[r2SCAN+D4] triclinic niobium trisulphide: weighted surface energy of the Wulff shape = 0.28 J/m2, percentage area of the main crystallographic form in the equilibrium habit = 62 %, flatness of the equilibrium crystal shape = 2.92, Wulff shape elongation = 1.87, sphericity of the equilibrium crystal shape = 0.65, formation energy of a 5 nm nanoparticle = -0.894 eV/atom
[HSE] thortveitite-type cadmium diarsenate (C2/m): theoretical smallest direct gap = 4.18 eV
[r²SCAN] Mn3Co4Ge (R-3m): ρ_calc = 8.55 g cm⁻³, E_hull (compound itself excluded from the hull) = 31 meV per atom, E_coh = 4.26 eV/atom, electronic density of states at the Fermi level N(EF) = 0.55 per eV per atom
[r²SCAN] Sc3MgO (Pm-3m): cell volume per atom = 18.0 Å3/atom
[r²SCAN] Cu2HgSiSeS3 (Cm), point defect V_{Cu} (q = 0): change in net magnetic moment per vacancy = 0.00 μB
[HSE] Sr2LuNbO6 (P21/c): theoretical smallest direct gap = 4.95 eV, ρ_calc = 6.52 g cm⁻³, E_hull (compound itself excluded from the hull) = -29 meV per atom
[r²SCAN] Ba7Sr5Mo4N16 (P21): ρ_calc = 5.22 g cm⁻³, E_hull (compound itself excluded from the hull) = -5 meV per atom, E_coh = 4.95 eV/atom
[r2SCAN+rVV10] Hf2RuOs (111) surface (Fm-3m): specific surface energy = 3.27 J/m2